Calculated properties

r²SCAN+rVV10 predicts that O-deficient, Gd-doped monoclinic HfO2 (P21/c), 12.5% of cation sites holding Gd and 3.12% of O sites empty for charge neutrality (in-plane lattice fixed to the polar phase's (001) plane at 0% biaxial strain, most stable orientation of this phase, one Hf28Gd4O62 special quasirandom structure) (remark: not checked against measurements) has a shortest edge of the pseudocubic cell of 5.065 Å, a middle edge of the pseudocubic cell of 5.256 Å and a longest edge of the pseudocubic cell of 5.299 Å.
B2GP-PLYP-D3(BJ)//ωB97X-D3(BJ) predicts that the dissociation of NHCl2 into NCl2 and H in the gas phase (remark: not checked against measurements) has a bond dissociation energy at 0 K of 3.29 eV.
transition-state theory on r²SCAN+rVV10 gives the reaction HfCp2Cl2 → HfC10H10Cl* + Cl* (HfCp2Cl2 = dichlorobis(cyclopentadienyl)hafnium) on amorphous HfO2 surface with an OH density of 6.7 nm⁻² (10 Pa gas pressure, 1.19 nm² cell) (remark: this method missed its lab check on sticking probabilities; one patch of a glass that a learned potential made; the saddle covers only part of the step; with estimated vibrations) a log10 of the prefactor of the reaction from the adsorbed state in s⁻¹ (250 °C) of 11.7 and a log10 of the rate constant of the reaction from the adsorbed state in s⁻¹ (250 °C) of 1.0.
r²SCAN predicts that the point defect Pt(i) in β-Si3N4 (P63/m) (total spin moment of 1 μB in the +1 charge state and 0 μB in the 0 charge state) (remark: this method missed its lab check) has a transition level above valence band (+1/0) of 1.22 eV and a transition level below conduction band (+1/0) of 3.77 eV.
rev-vdW-DF2//r²SCAN+rVV10 predicts that the etch step (*Si)SiCl3 + HCl(g) → *SiH + SiCl4(g) (HCl breaking the last Si-Si back bond; once the site has reacted with 2 Cl2) on Si0.5Ge0.5(100)-(2×1), with one Cl on each dimer atom (1.22 nm² cell) (remark: not checked against measurements; includes the strain of a crowded layer; one random arrangement of the alloy) has an adsorption energy before reaction (negative if bound) of -0.20 eV.
ωB97M-V//ωB97X-D3(BJ) gives the post-reaction complex of the ligand exchange AlCl3 + AlH3 → AlHCl2 + AlH2Cl in the gas phase (2S+1 = 1) (remark: not checked against measurements) an enthalpy at 298 K relative to the separated reactants of -143.8 kJ/mol.
harmonic transition-state theory on r²SCAN+rVV10//rev-vdW-DF2 predicts that Ta(NH2)I2(ads) → Ta(NH)I2(ads) + H(ads) on ε-TaN(10-11) (N termination) (remark: the same calculation in rev-vdW-DF2 missed its lab check on barriers) has a log10 of the forward rate constant in s⁻¹ (200 °C) of 7.1, a log10 of the forward rate constant in s⁻¹ (300 °C) of 8.1, a log10 of the forward rate constant in s⁻¹ (400 °C) of 8.8 and a log10 of the backward rate constant in s⁻¹ (300 °C, per site at unit coverages) of -6.6.
HSE06 on r²SCAN geometries gives a Zn atom (bonded to 3 O; to 4 O without the defect; 1.60 Å from the defect) at an O vacancy holding one H (charge -1; as H on metal; the missing O was bonded to 2 In and 2 Zn; nearest metals Zn at 1.6 Å, In at 1.9 Å, Zn at 2.3 Å, In at 2.8 Å and Zn at 3.5 Å) in amorphous phase of In-Ga-Zn-O with 1:1:2 cation stoichiometry (remark: such values missed their lab check; a learned potential made the glass; metals trap two of the electrons, and in HSE06 such forms are almost never as stable as charge +1) a quadrupole coupling C_Q of ⁶⁷Zn of -14.2 MHz.
a collision-limit estimate on CCSD(T)//PBE0-D3(BJ) with Lindemann falloff gives the gas-phase reaction AlH2(hfac) → AlH2 + hfac (hfac: hexafluoroacetylacetonate) (remark: not checked against measurements) a log10 of an upper bound on the rate constant in s⁻¹ (300 °C, in 100 Pa of N2) of -31.9.
r²SCAN with HSE06 band edges gives H on O's site in Pb2ZrTiO6 (R3m) (on the 9b site with 1 Ti + 1 Zr neighbours at a mean 2.05 Å, in the growth that favours it most, with chemical potentials relative to the elements of -0.71 eV for H and -2.49 eV for O) (remark: not checked against measurements) a formation energy with Fermi level at valence band top (charge +1) of -0.18 eV, a formation energy with Fermi level at valence band top (charge -1) of 6.71 eV and a formation energy with Fermi level in mid gap of 1.76 eV.
GGA-PBEsol predicts that Cl substituting for Al at the coincidence interface of RuAl(110) with Ti-terminated TiN(111) (one solute atom per 1.64 nm², with TiN strained 1.7% and -1.2% to fit a 13:21 surface-cell match at 11.3° rotation) (remark: the same calculation in r2SCAN missed its lab check; an idealized interface, with no sites tried inside the TiN; a lower, rearranged form isn't counted; the conductor would break within itself first) has a Rice-Wang change in the work of separation per solute atom (negative if embrittling) (solute on the TiN fracture surface) of -2.81 eV.
r²SCAN+rVV10 predicts that the reaction O-H* + SiMe3(NC4H8) → O-SiMe3* + pyrrolidine (first ligand exchange) on silanol-terminated SiO2(101) in the α-cristobalite structure, αOH = 4.9 OH/nm² (single silanols only) (slab model with a 1.63 nm² lateral cell) has a Bader charge of the reacting O atom at the transition state of -1.61 e, a Bader charge of the reacting H atom at the transition state of 0.45 e, a Bader charge of the reacting Si atom at the transition state of 2.98 e and a Bader charge of the reacting N atom at the transition state of -1.27 e.
scalar-relativistic CCSD(T) gives a two-atom system of uncharged N and Se in free space (lowest electronic state found, unrestricted calculation) (remark: unlike r2SCAN's) a net number of unpaired spins (0.4 Å apart) of 1.
r²SCAN-D4//ωB97X-D3(BJ) predicts that the gas-phase reaction Hf(CH3O)(MeCp)2(CH3) + SiH(NH2)3 → HfH(CH3O)(MeCp)2 + Si(CH3)(NH2)3 (second reactant: a molecular model of a hydride on nitride; surface modeled: silicon nitride) (remark: not checked against measurements) has a reaction enthalpy at 298 K of -26.4 kJ/mol.
r²SCAN predicts that substitutional W on Al sites at the Σ3 (112)[1-10] STGB in CsCl-structured RuAl (1.15 solutes per nm² of boundary) (remark: not checked against measurements) has a segregation energy from the same sort of site in bulk RuAl (negative if bound) (most stable site) of -0.26 eV.
G0W0 from r²SCAN + r²SCAN relaxation energies gives the point defect Ni(In) in bixbyite In2O3 (Ia-3) (Wyckoff 8a site, 6-fold coordinated by O, mean neighbour distance 2.18 Å) (remark: less sure for a partly filled d or f shell; the host's gap may be too narrow; not converged with the cell's size; not checked against measurements) a transition level above valence band (+1/0) of 1.76 eV.
RPBE predicts that C at the Σ11 (113)[1-10] symmetric tilt grain boundary in bcc Mo (one solute atom per 0.99 nm²) (remark: the same calculation in r2SCAN missed its lab check) has a segregation energy from an interstitial site in bulk Mo (negative if bound) (most stable site) of -2.78 eV.
r²SCAN ΔSCF on r²SCAN+rVV10 geometries predicts that an Al atom (bonded to C and 2 Cl, and to O of the surface) of intact adsorbed AlMeCl2 on hydroxyl-covered (0001) face of alpha-Al2O3 bearing 15.3 bridged OH groups per square nanometre (surface coverage 0.73 nm⁻²) (remark: not checked against measurements) has a core-level Al 2p3/2 binding-energy shift (relative to Al bonded to C and 2 Cl in gaseous AlMeCl2) of -2.85 eV, an initial-state part of the Al 2p3/2 shift (relative to Al bonded to C and 2 Cl in gaseous AlMeCl2) of -1.83 eV and a final-state (screening) part of the Al 2p3/2 shift (relative to Al bonded to C and 2 Cl in gaseous AlMeCl2) of -1.02 eV.
GGA-PBEsol predicts that the (501)/[010] symmetric tilt GB of β-Sn (remark: the same calculation in r2SCAN missed its lab check; a lower structure may exist; may depend on the cell's size; sensitive to the k-points) has a grain boundary energy of 0.210 J/m².
r²SCAN + spin-orbit coupling gives Heusler ScCu2Ga (Fm-3m) (r2SCAN structure) a product ρλ of resistivity and mean free path (constant mean free path) of 13.0 ×10⁻¹⁶ Ω m².
scalar-relativistic MP2 gives a two-atom system of uncharged Cr and Ir in free space (lowest electronic state found, unrestricted calculation) (remark: less sure, as one determinant describes the pair poorly; unlike r2SCAN's) a net number of unpaired spins (2 Å apart) of 5.
r²SCAN+rVV10 gives the reaction Ru(EtCp)2 → C14H17Ru* + H* (by C-H scission; Ru(EtCp)2 = bis(ethylcyclopentadienyl)ruthenium) at a full inhibitor layer of 2,2,6,6-tetramethyl-3,5-heptanedione (enol) (bound by Hthd → C11H19O2* + ½ H2; 1.3 per nm²), less one molecule per cell, on Cu (111), bare (1.48 nm² of surface per supercell) (remark: not checked against measurements; no path to this product was searched; the inhibitors move aside, over an unknown barrier) a reaction energy (from the separated reactants to the adsorbed products) of -0.99 eV.
r²SCAN+rVV10 gives lone Sb adatom on a suspended 1T-PtSe2 sheet, one layer thick, with a single Pt vacancy (relaxed adsorption configuration, approached from below) a Bader charge of Sb of 0.66 e, a Hirshfeld moment of Sb of 0.09 μB, a net spin moment of 1 μB, a shortest Sb-Pt distance of 2.62 Å and a shortest Sb-Se distance of 2.71 Å.
ωB97X-D3(BJ) gives the transition state of the gas-phase ligand exchange Mo((CH3)3CN)2(N(CH3)2)2 + Si2H6 → MoH((CH3)3CN)2(N(CH3)2) + CH3N(CH3)SiH2SiH3 (along the singlet reaction coordinate) a Mo-N distance (breaking bond) of 2.16 Å, a Mo-N Mayer bond order (breaking bond) of 0.54, a Si-H distance (breaking bond) of 1.65 Å, a Si-H Mayer bond order (breaking bond) of 0.53, a Mo-H distance (forming bond) of 1.97 Å and a Mo-H Mayer bond order (forming bond) of 0.43.